{"compound": "ZrHfSe2Te2", "space_group": "P2/m, no. 10", "method": "rVV10", "volume [Å³/atom]": 28.9}
{"compound": "WC-type VN", "space_group": "P-6m2", "system": "(11-20) surface, 5.4 Å film", "method": "WC", "density of states within about 0.2 eV of the Fermi level [states/eV per atom]": 0.758}
{"compound": "cesium chloride", "space_group": "Cmmm, no. 65", "system": "V_{Cl}⁰ defect, biaxially strained by -3% in the (110) plane, supercell of 32 atoms, chlorine-rich", "method": "SevenNet-l3i5 (machine-learned potential)", "remark": "doubtful: it relaxed to a cell whose proportions differ from the given one's by over 8%", "formation energy [eV]": 1.99}
{"compound": "Ge3Si3N8", "space_group": "P-6", "system": "O substituting for N (next to 3 Ge), 12.5% O", "method": "GGA-PBEsol", "lattice constant a [Å]": 7.975, "lattice constant c [Å]": 2.998, "mean distance from the doped site to its 3 nearest neighbours [Å]": 1.936, "change in volume per atom [%]": 3.644}